Simulation summary

Q: What does HSE give for a Si vacancy with added 4 H near the interface of SiO2 on the polar faces of 4H-SiC (0.7 Å into the 4H-SiC from interface 1, the Si face, (0001), of 4H-SiC against SiO2) (remark: one site in one model; one charge is only metastable; its depth differs with its charge; this method missed its lab check)?
A: The transition level above valence band of 4H-SiC (+1/0) is -3.34 eV.